DFT results

Task: estimate the HSE06 on r²SCAN geometries result for a Ga atom (bonded to 4 O at 1.80 to 1.89 Å) (the highest in coupling of 3 such) in amorphous gallium-zinc oxide (5:1 Ga:Zn) (pristine, quenched model 7) (remark: such values missed their lab check; a learned potential made the glass).
Answer: ⁷¹Ga C_Q 31.0 MHz

Q: What does HSE06 on r²SCAN geometries give for a Ga atom (bonded to 4 O at 1.82 to 1.94 Å) in amorphous In-Ga oxide (In:Ga = 1:5) (defect-free, quenched sample 8) (remark: such values missed their lab check; a learned potential made the glass)?
A: The ⁷¹Ga C_Q is 15.9 MHz.

Task: estimate the HSE06 on r²SCAN geometries result for a Ga atom (bonded to 5 O; to 6 O without the defect; 3.68 Å from the defect) at interstitial H (charge -1; as H on metal; nearest metals Ga at 1.7 Å, In at 2.1 Å, In at 2.1 Å, In at 2.9 Å and Ga at 3.2 Å) in amorphous InGaZnO_x (In/Ga/Zn molar ratio 3/2/1) (remark: such values missed their lab check; a learned potential made the glass; usually not the lowest form at this charge).
Answer: ⁷¹Ga C_Q -18.1 MHz

Q: What does LAK on r²SCAN geometries give for a Ga atom (bonded to 4 O; 3.45 Å from the defect) at an O vacancy holding one H (charge +1; as H on metal; the missing O was bonded to 1 Ga and 2 Zn; nearest metals Zn at 1.6 Å, Zn at 1.9 Å, Ga at 2.8 Å, Ga at 3.2 Å and Ga at 3.4 Å) in amorphous gallium-zinc oxide (1:1 Ga:Zn) (remark: such values missed their lab check; a learned potential made the glass; includes a lasting rearrangement of the glass)?
A: The ⁷¹Ga C_Q is 19.4 MHz.

Task: estimate the LAK on r²SCAN geometries result for a Ga atom (bonded to 5 O; 2.40 Å from the defect) at interstitial H (charge +1; as a hydroxyl; nearest metals Ga at 2.4 Å, Zn at 2.5 Å, Ga at 2.6 Å, Ga at 3.0 Å and Ga at 3.1 Å) in amorphous gallium-zinc oxide (2:1 Ga:Zn) (remark: such values missed their lab check; a learned potential made the glass).
Answer: ⁷¹Ga C_Q -19.0 MHz

Task: estimate the HSE06 on r²SCAN geometries result for a Ga atom (bonded to 5 O at 1.90 to 2.10 Å) in Ga2O3 in the amorphous phase (pristine, quenched model 7) (remark: such values missed their lab check; a learned potential made the glass).
Answer: ⁷¹Ga C_Q 19.4 MHz

Task: estimate the DFT-r2SCAN result for a Ga atom (bonded to 5 O; 3.80 Å from the defect) at an O vacancy (charge +2; the missing O was bonded to 4 In; nearest metals In at 2.2 Å, In at 2.4 Å, In at 2.6 Å, Ga at 2.7 Å and In at 2.8 Å) in amorphous InGaZnO_x (In/Ga/Zn molar ratio 2/3/1) (remark: such values missed their lab check; a learned potential made the glass).
Answer: ⁷¹Ga C_Q 10.9 MHz and η (EFG) 0.73

Task: estimate the DFT-r2SCAN result for a Ga atom (bonded to 4 O; 2.33 Å from the defect) at an O vacancy holding two H (charge +2; as one H on metal and a hydroxyl; the missing O was bonded to 2 Ga and 1 Zn; nearest metals Ga at 1.9 Å, Ga at 2.2 Å, Zn at 2.6 Å, Ga at 3.0 Å and Ga at 3.6 Å) in amorphous InGaZnO_x (In/Ga/Zn molar ratio 1/4/1) (remark: such values missed their lab check; a learned potential made the glass; the sign means little, as η is near 1).
Answer: ⁷¹Ga C_Q 21.1 MHz and η (EFG) 0.97